Calculated properties

hydrogenated amorphous silicon, with 10% H (modelled as H12Si108), reaction Si-H + H2S → Si-SH + H2 of one molecule with one Si-H bond, at one 1.49 Å bond picked as typical, with the attacked Si bonded to 1 H and 3 Si, and the leaving H to 1 Si, at the transition state
functional: r2SCAN+rVV10
remark: a learned potential made the glass; other bonds change too
imaginary wavenumber ν̃‡ with the spectator glass atoms fixed: 446 1/cm
Si(attacked)–H(leaving) distance: 1.81 Å
Si···S separation of the attacked centre and the guest molecule's S: 2.94 Å
d(S_molecule–H_transferred): 2.03 Å
distance of the transferred hydrogen atom from the leaving hydrogen atom: 0.84 Å

amorphous CaMgSi2O6, reaction Mg-O + NH3 → Mg-NH2 + H-O of one molecule with one Mg-O bond, at one 1.97 Å bond picked for a low product, with the attacked Mg bonded to 4 O, and the leaving O to 1 Si and 2 Mg at angles of 112° and 125° to the bond, at the transition state
functional: r2SCAN+rVV10
remark: a learned potential made the glass; other bonds change too; the attacked bond doesn't fully break
imaginary wavenumber ν̃‡ with the spectator glass atoms fixed: 423 1/cm
Mg(attacked)–O(leaving) distance: 2.13 Å
Mg···N separation of the attacked centre and the guest molecule's N: 2.16 Å
d(N_molecule–H_transferred): 2.00 Å
d(O_leaving–H_transferred): 0.98 Å